Q: What does r²SCAN+rVV10//rev-vdW-DF2 give for the reaction SiHCl* → SiH* + Cl* on Si-terminated ZrSi2(021) (axes c < a < b) (remark: the same calculation in rev-vdW-DF2 missed its lab check)?
A: The activation energy (Ea) relative to the adsorbed reactant state is 0.47 eV.

Task: estimate the r²SCAN-D4/SMD//B3LYP-D4 result for the aqueous cleavage of the Al-Sb bond of Al(OH)2(H2O)-SbH2 (a cluster model of AlSb) by HBr (3 further explicit waters, etchant at 1 mol/L, its parts already together, an alternative to the lowest path found, direct path with no adduct) (remark: this method missed its lab check; the metal has fewer neighbors than in many solids, so may react far more easily than its film; the metal may hold too few waters; ωB97M-V's barriers on metals are below measured ones).
Answer: ΔG‡(25 °C, largest rise from reactants or any earlier minimum) 48.7 kJ mol⁻¹